Calculated properties

Within DFT-r2SCAN, a complex of a silicon-on-hafnium substitution and interstitial copper (Si_Hf–Cu_i) in monoclinic HfO2 [#14] (charge state +2, C1 symmetry) is found to have a shortest Si–O bond length at the defect of 1.659 angstrom and a net spin magnetic moment of 1 Bohr magnetons.

An O atom (bonded to P, and to Cu of the surface) of intact adsorbed POCl3 on Cu(111) (clean surface) (at a coverage of 1.14/nm²) was studied in RPBE ΔSCF on r2SCAN+rVV10 geometries (remark: not checked against measurements; at best metastable, as a reacted form is lower), where its O 1s BE shift (after adding the work function of the surface without adsorbates, reference: O attached to P in POCl3 vapor) equals -1.39 eV.

a shorted capacitor of wurtzite AlN (0001) between Ag(001) electrodes (8 cation planes thick, fcc Ag strained to fit the film, abrupt single-domain model) was studied in HSE06 band edges on the r2SCAN+rVV10 line-up (remark: this method missed its lab check; the electrode is strained by up to 7.0%; an electrode reconstructed), where its Schottky barrier for electrons ΦBn (P away from the contact) equals 4.08 eV, its electron Schottky barrier height with polarization pointing toward the interface equals 2.58 eV, its EF − EV at the interface that the polarisation points away from equals 1.55 eV and its Schottky barrier for holes ΦBp (P toward the contact) equals 3.05 eV.

Within optB88-vdW//rev-vdW-DF2, the reaction Ir(hfac)(CO)2* → Ir(CO)2* + hfac* on Ir(111) precovered with 6.2 CH3 per nm² (1.61 nm² cell, hfac: hexafluoroacetylacetonate) (remark: the same calculation in rev-vdW-DF2 missed its lab check on clean surfaces' barriers; the barrier may be too high, as the path starts above the reactants' lowest state) is found to have an activation barrier relative to the adsorbed reactant of 2.19 eV and an apparent activation energy relative to the gas-phase reactant of 0.39 eV.

wz-CdS (P6_3mc) with 2.78% In substitution on the Cd sublattice, 5.5×10²⁰ cm⁻³ (periodically repeated neutral impurity, at the pure host's r2SCAN+rVV10 lattice constants, SOC not included) was studied in TASK on r2SCAN geometries (remark: the same calculation in HSE06 missed its lab check), where its Burstein–Moss shift of the undoped host at the same electron concentration in the rigid-band approximation equals 0.967 eV, its m*_opt (undoped host, rigid bands, same electron concentration) equals 0.396 m_0 and its unscreened plasmon energy of the undoped host at matched electron density in the rigid-band approximation (RBA) equals 1.39 eV.

Within HSE06-D3(BJ)//r2SCAN+rVV10, the etch reaction CuCl(s) + Hhfac(g) → Cu(hfac)(g) + HCl(g) of crystalline CuCl [F-43m] (remark: only r2SCAN+rVV10 has a lab check's verdict) is found to have an energy change of the overall reaction per etched atom of 2.66 eV.

the reaction of HfF3-NH2 (a model cluster for the oxidized hafnium nitride surface) with H2O2 in water that breaks the Hf–N bond without O–O cleavage (3 additional explicit H₂O, etchant at 1 mol L⁻¹, path starting with binding of the new group at the metal center) was studied in ωB97M-V/SMD//B3LYP-D4 (remark: this method missed its lab check; includes the metal's uptake of water; the metal may hold too few waters), where its E_elec(RC) rel. to isolated reactants equals -218.5 kJ mol⁻¹, its electronic energy of the first saddle point (Hf–O bond formation) measured from the separated reactants equals -197.1 kJ mol⁻¹, its ΔE_elec of Int1 (incoming non-aqua ligand coordinated to the metal, bond not yet cleaved) relative to infinitely separated reactants equals -199.8 kJ mol⁻¹, its electronic energy of the second transition state (3 hydrogen transfers) with respect to the isolated reactants equals -177.5 kJ mol⁻¹, its electronic energy of the second reaction intermediate referenced to the free reactants (before bond cleavage, metal bearing a new non-water ligand) equals -233.6 kJ mol⁻¹ and its Eel(TS3, Hf–N breaking and H transfer) − Eel(separated reactants) equals -196.6 kJ mol⁻¹.

An In atom (bonded to 4 O; 3.69 Å from the defect) at an O vacancy holding one H (charge +1; as H on metal; the missing O was bonded to 2 In and 2 Zn; nearest metals Zn at 1.9 Å, In at 2.2 Å, In at 2.4 Å, Zn at 2.7 Å and Zn at 3.6 Å) in a-In-Zn-O (cation ratio In:Zn = 1:5) was studied in LAK on r2SCAN geometries (remark: such values missed their lab check, which had only other elements; a learned potential made the glass), where its nuclear quadrupole interaction constant C_Q(¹¹⁵In) equals -215 MHz.

The etch step (*Ge)SiF3 + HF(g) → *GeH + SiF4(g) (HF breaking the last Si-Ge back bond) on (111) surface of germanium with every outermost atom terminated by a single hydrogen atom (lateral cell size: 1.25 nm²) was studied in transition-state theory on rev-vdW-DF2//r2SCAN+rVV10 (remark: r2SCAN+rVV10 missed its lab check on barriers), where its log10 of the rate of passage through the TS in s⁻¹ per free site from the gas-phase reactant at 1 Torr and 25 °C equals -16.2, its log10 of the rate of passage through the TS in s⁻¹ per free site from the gas-phase reactant at 1 Torr and 250 °C equals -8.2, its log10 of the rate of passage through the TS in s⁻¹ per free site from the gas-phase reactant at 1 Torr and 600 °C equals -3.8, its log10 k (k in s⁻¹, reaction from the adsorbed state, 25 °C) equals -9.7 and its log10 k (k in s⁻¹, reaction from the adsorbed state, 250 °C) equals -0.7.

Interstitial Au in α-AlF3 [R-3c] (with the pure elements as reservoirs) was studied in rev-vdW-DF2 with HSE06 band edges (remark: a lower state may be missing; not checked against measurements), where its defect formation enthalpy with the Fermi energy at midgap equals 5.11 eV and its favoured charge state with the Fermi energy at the middle of the band gap equals 1 e.

acetylacetone (enol) adsorbed on zinc-blende ZnS(110), with one H2S for each top Zn, a third of them split into SH and H (intact molecule, surface coverage 0.82 nm^-2) was studied in RPBE-D3//r2SCAN+rVV10 (remark: not checked against measurements), where its Ead (negative values indicate attraction to the surface) equals -0.50 eV.

the reaction Si3H8* → SiH3SiH2SiH2* + H* on Si-terminated C54-TiSi2(111) precovered with 3.9 (Cp) per nm² (1.82 nm² cell) was studied in harmonic transition-state theory on r2SCAN+rVV10//rev-vdW-DF2 (remark: the same calculation in rev-vdW-DF2 missed its lab check on clean surfaces' barriers; the layer has a lower arrangement that the search missed; the barrier may be too high, as the path starts above the reactants' lowest state; the barrier may be too low, as DFT didn't follow the whole path), where its log10 of the reactive sticking probability at 300 °C, assuming no blocking by the layer equals -16.7.

Within PBEsol ΔSCF on r2SCAN+rVV10 geometries, a C atom (bonded to 3 H and N; one of 6 alike) of intact adsorbed HfCp(NMe2)3 on F/a-SiO2 at 4.1 F atoms nm⁻² (at a coverage of 0.69/nm²) (remark: its lab check passed, but had no case like this; one small patch, and a learned potential made the glass; the surface is metastable, as it has a lower form) is found to have an EB(C 1s) (adsorbate-free surface E_vac = 0, calibrated to one experimental line) of 291.29 eV.

Within r2SCAN with HSE06 band edges, a palladium-on-barium substitution (Pd_Ba) in rhombohedral BaTiO3 (remark: less sure for a partly filled d or f shell; the host's gap is unsure) is found to have an acceptor ionization energy (0/-1) of 2.70 eV, an E_CBM - E(0/-1) of 1.25 eV, an E(-1/-2) - E_VBM of 3.18 eV and an E_CBM - E(-1/-2) of 0.78 eV.

AlAs [F-43m] (in biaxial tension in (100), equal strains in the plane, free along its normal) was studied in DFT-r2SCAN, where its lowest phonon frequency at 20% biaxial strain (small-supercell wavevectors, translational modes excluded, negative if imaginary) equals 2.28 THz.

the reaction Ru(Me-amd)2(CO)2(g) + Al(CH3)3(g) → RuAl(s) + 7/2 C2H4(g) + 4 HCN(g) + 2 CO(g) + 9/2 H2(g) (Me-amd: N,N'-dimethylacetamidinate) was studied in CCSD(T) with measured sublimation enthalpies and rev-vdW-DF2's formation energy of the solid, where its ΔH_298K for the reaction equals 7.07 eV.

the reaction Cu(acac)* → Cu* + acac* on Al/Cu-terminated θ-CuAl2(101) (acac: acetylacetonate) was studied in optB88-vdW//rev-vdW-DF2 (remark: the same calculation in rev-vdW-DF2 missed its lab check; the surface itself rearranges; no saddle, as the path falls straight to the products; the top lies below the separated reactants or products), where its energy of the highest point on the proposed path relative to the adsorbed reactant equals -0.10 eV.

Within DD-RSH-CAM, a palladium-on-gallium substitution (Pd_Ga) in zinc-blende GaP (remark: a charge may not be stable) is found to have a minimum stable charge q_min of -3 e.

Within HISS, interstitial N in BN [F-43m] (net spin 1 μB at charge 0 and 0 μB at charge -1) (remark: such values missed their lab check) is found to have a spectral width of the emission at T = 0 K (e⁻ capture, initial q = 0) of 0.73 eV and a PL band width W(0 K) for hole capture by the -1 state of 0.57 eV.

Within DD-PBE0 on HSE06 geometries, a hafnium-on-aluminum substitution (Hf_Al) in θ-Al2O3 (charge 0, spin 1/2, on the Al site with 6 O at a mean 1.93 Å, about Cs symmetry, nucleus: O with 3 Al at 1.78 to 1.84 Å, 3.15 Å from the atom with the most spin) is found to have a ¹⁷O hyperfine coupling (Axx + Ayy + Azz)/3 of -96.5 MHz, a uniaxial hyperfine constant b of the oxygen-17 nucleus (A∥ = a + 2b) of -9.31 MHz, a quadrupolar coupling constant χ of oxygen-17 of 3.52 MHz and a N↑ − N↓ in the atom's Voronoi cell of 0.079 electrons.

A complex of a germanium-on-gallium substitution and a nitrogen-on-oxygen substitution (Ge_Ga–N_O) in β-Ga2O3 [#12] (charge +1, spin 1/2, on the Ga site with 4 O at a mean 1.84 Å and the O site with 3 Ga at a mean 1.87 Å, about C1 symmetry, nucleus: Ge with 3 O at 1.76 to 1.77 Å and 1 N at 1.83 Å, part of the defect, 1.83 Å from the atom with the most spin) was studied in DFT-HSE06, where its ⁷³Ge quadrupolar coupling constant equals -21.3 MHz, its quadrupole asymmetry parameter equals 0.29, its N↑ − N↓ in the atom's Voronoi cell equals -0.001 electrons, its integrated s spin density inside the atomic PAW sphere equals -0.006 electrons, its p-projected spin magnetization within the atom's PAW sphere equals -0.011 electrons and its d-orbital spin population in the atom's PAW sphere equals 0.008 electrons.

Within BEEF-vdW on rev-vdW-DF2 geometries, an ordered monolayer of the phosphonic acid C7H9O3P (R-PO(OH)2 → RPO3H* + ½ H2, R = benzyl) on unmodified silver (111) (3.47 × 10¹⁴ molecules/cm², 1 per cell) (remark: not checked against measurements) is found to have a SAM formation energy per molecule vs the unfunctionalized surface and gas-phase precursor (negative if exothermic) of -1.00 eV and a bare-substrate work function of 4.68 eV.

Si–O bond cleavage in Si(OSiH3)F2-OSiH3 (a cluster model of SiO2) by OH⁻ in aqueous solution (4 additional explicit water molecules, 1 M etchant, associative mechanism) was studied in PBE0-D3(BJ)/SMD//B3LYP-D4 (remark: this method missed its lab check), where its G(reactant complex) − G(separated reactants) at 25 °C equals 35.6 kJ mol⁻¹, its free energy of TS1 (Si–O formation with H transfer) relative to the isolated reactants at 25 °C equals 38.5 kJ mol⁻¹, its relative Gibbs energy of the intermediate adduct (25 °C, separated reactants taken as zero) equals -41.9 kJ mol⁻¹, its Gibbs free energy change ΔG on going from the separated reactants to the second TS (Si–O scission) at 25 °C equals 17.3 kJ mol⁻¹ and its Gibbs energy ΔG of the post-reactive complex relative to the reactants at infinite separation (25 °C) equals -34.1 kJ mol⁻¹.

P21/c HfO2 with 3.12% of the cations replaced by Si and 3.12% by Ce (zero pressure, one Hf30SiCeO64 SQS) was studied in DFT-r2SCAN (remark: not checked against measurements), where its mean optical dielectric constant equals 4.57.

MeCp adsorbed on Si-terminated HfSi(210) (axes b < c < a) was studied in rev-vdW-DF2, where its net charge of the adsorbed species by Bader analysis equals -0.53 e, its adsorption-induced work function change at a coverage of one adsorbate per 1.07 nm² equals -0.37 eV and its highest harmonic vibrational frequency of the adsorbate equals 3143 cm-1.

Within rev-vdW-DF2, cluster of 5 Fe atoms on freestanding single-layer MoS2 with one S vacancy per 16 top-layer S sites (lowest-energy structure found, unreacted with the surface) (remark: the same calculation in r2SCAN+rVV10 missed its lab check) is found to have a formation energy per metal atom (reference: bulk metal) of 1.44 eV and a binding energy per atom relative to free atoms (positive = bound) of 3.60 eV.

Within DFT-r2SCAN, a-In-Ga-Zn-O (In:Ga:Zn = 1:1:2) containing an O_i defect (at a site where it rests at charge 0 as a peroxide ion, with O bonded to Zn at 1.97 Å, In at 2.17 Å, and O bonded to Zn at 2.06 Å, Zn at 2.06 Å, Zn at 2.41 Å) (remark: a learned potential made the glass; not checked against measurements, and a related check on crystals missed; a single hole may be bound too weakly; one site in one model) is found to have an effective U of the defect of -0.48 eV.

A gold-on-aluminum substitution (Au_Al) in cubic AlP was studied in DD-RSH-CAM, where its ZPL position for electron capture by a center of charge 0 equals 1.37 eV, its dFC (electron capture, initial charge state 0) equals 0.22 eV, its average vibrational quantum for electron capture by a centre of charge 0 equals 41 meV, its lower limit on the Huang–Rhys factor for electron capture by a center of charge 0 equals 5.4, its classical barrier for nonradiative electron capture in the 0 charge state equals 1.49 eV and its emission peak energy for radiative electron capture in charge state 0 equals 1.15 eV.

Within r2SCAN+rVV10, the band of the symmetric C-H stretch of CH2 bonded to C and three Ru (one mode per cell) at the reacting site after the step ZnEt* → Zn* + Et* (earlier: ZnEt2 dissociates at its bond to Et) on Ru(0001) (clean) (slab model with a cell area of 1.0 nm²) (remark: such values missed their lab check in r2SCAN+rVV10; the product may have lower forms) is found to have a vibrational frequency in the harmonic approximation of 2380 cm-1 and a vibrational wavenumber in the harmonic approximation with hydrogen exchanged for deuterium of 1728 cm-1.

The P vacancy at the In core of the Lomer dislocation in InP [#216] (Burgers vector 1/2⟨110⟩, line along ⟨110⟩, glide plane (001), core structure: 5/7 ring, one defect per 16.7 Å of line) was studied in DFT-r2SCAN (remark: this method missed its lab check in Si; includes the potential of a charged line, which depends on the cell; the crystal between the cell's cores is strongly sheared), where its Eb to the dislocation (Eb > 0 attractive), EF − E_VBM = 0.37 eV equals 1.98 eV and its Eb to the dislocation (Eb > 0 attractive), EF − E_VBM = 0.61 eV equals 1.98 eV.

Within RPBE on r2SCAN+rVV10 geometries, a slab of Pca2_1 Hf0.5Zr0.5O2(111) in contact on both sides with the (111) surface of short-circuited platinum electrodes (6 cation planes thick, ordered alloy, fcc Pt strained to fit the film, abrupt single-domain model, polarization counted from cubic fluorite, with 1 O removed for each outermost cation at its top interface) (remark: not checked against measurements; an electrode reconstructed; such voltages were far off in lab checks, mostly with the wrong sign) is found to have a Vbi at D = 0 (top electron barrier minus bottom) of -0.81 V.

Within DFT-HSE06, interstitial Cr in Al7BN8 [Cm] (an ordered alloy) (remark: a lower state may be missing; less sure for a partly filled d or f shell; the host's gap may be too narrow; this method missed its lab check) is found to have an E(-1/-3) - E_VBM of 4.22 eV and an E_CBM - E(-1/-3) of 0.83 eV.